DFT results

formula; space group; functional; result
RaBiO2Br; Cmcm, orthorhombic; r2SCAN+rVV10; "Vzz(Ra) -8.67 ×10²¹ V/m²; EFG asymmetry parameter η at the Ra site 1; Vzz(Bi) -38.2 ×10²¹ V/m²; EFG asymmetry parameter η at the Bi site 0.44; Bi NQCC (absolute value) 390 MHz; position of the highest-frequency peak in the bismuth NQR spectrum 63.9 MHz"
KAg2InCl6; R3, rhombohedral; r2SCAN+rVV10; "Vzz(K) 0.67 ×10²¹ V/m²; EFG asymmetry parameter η at the K site 0.00; K NQCC (absolute value) 0.982 MHz; position of the highest-frequency peak in the potassium NQR spectrum 0.491 MHz; Vzz(In) -0.40 ×10²¹ V/m²; EFG asymmetry parameter η at the In site 0.00"
CsNa2Sb; Pmmn, orthorhombic; r2SCAN+rVV10; "Vzz(Cs) 3.64 ×10²¹ V/m²; EFG asymmetry parameter η at the Cs site 0.60; Cs NQCC (absolute value) 0.302 MHz; position of the highest-frequency peak in the cesium NQR spectrum 0.062 MHz; Vzz(Na) 1.87 ×10²¹ V/m²; EFG asymmetry parameter η at the Na site 0.13"
FeGe2F6; C2/c, monoclinic; r2SCAN+U+rVV10; "Vzz(Fe) 18.4 ×10²¹ V/m²; EFG asymmetry parameter η at the Fe site 0.63; Vzz(Ge) -12.2 ×10²¹ V/m²; EFG asymmetry parameter η at the Ge site 0.50; Ge NQCC (absolute value) 57.8 MHz; position of the highest-frequency peak in the germanium NQR spectrum 9.44 MHz"
La2MgIr3Sb4; P-4m2; r²SCAN; "Vzz(La) 3.09 ×10²¹ V/m²; EFG asymmetry parameter η at the La site 0.66; La NQCC (absolute value) 15.4 MHz; position of the highest-frequency peak in the lanthanum NQR spectrum 3.14 MHz; Vzz(Mg) -0.51 ×10²¹ V/m²; EFG asymmetry parameter η at the Mg site 0.00"
Y3Ni11Ge4; P63/mmc; r²SCAN; "Vzz(Y) -2.00 ×10²¹ V/m²; EFG asymmetry parameter η at the Y site 0.62"
Y2RhSi; Amm2; r²SCAN; "Vzz(Rh) 7.40 ×10²¹ V/m²; EFG asymmetry parameter η at the Rh site 0.08; Vzz(Si) -1.31 ×10²¹ V/m²; EFG asymmetry parameter η at the Si site 0.16"
Sc5Si2Te; I4/mcm; r²SCAN; "Vzz(Si) 2.72 ×10²¹ V/m²; EFG asymmetry parameter η at the Si site 0.33; Vzz(Te) 6.54 ×10²¹ V/m²; EFG asymmetry parameter η at the Te site 0.00"
CaNp(PO4)2; C2, monoclinic; r2SCAN+U; "Vzz(Ca) -3.67 ×10²¹ V/m²; EFG asymmetry parameter η at the Ca site 0.29; Ca NQCC (absolute value) 3.62 MHz; position of the highest-frequency peak in the calcium NQR spectrum 0.770 MHz; Vzz(P) -3.01 ×10²¹ V/m²; EFG asymmetry parameter η at the P site 0.69"
W2Co3Rh3; P-6m2, hexagonal; r²SCAN; "Vzz(Co) -3.49 ×10²¹ V/m²; EFG asymmetry parameter η at the Co site 0.77; Co NQCC (absolute value) 35.5 MHz; position of the highest-frequency peak in the cobalt NQR spectrum 7.12 MHz; Vzz(Rh) -2.24 ×10²¹ V/m²; EFG asymmetry parameter η at the Rh site 0.99"
Ba2AlSn2F11; P3_2, trigonal; r²SCAN; "Vzz(Al) 0.78 ×10²¹ V/m²; EFG asymmetry parameter η at the Al site 0.98; Al NQCC (absolute value) 2.76 MHz; position of the highest-frequency peak in the aluminum NQR spectrum 0.732 MHz"
La6NiGe2S14; P3; r²SCAN; "Vzz(Ni) 0.65 ×10²¹ V/m²; EFG asymmetry parameter η at the Ni site 0.00; Ni NQCC (absolute value) 2.55 MHz; position of the highest-frequency peak in the nickel NQR spectrum 1.28 MHz"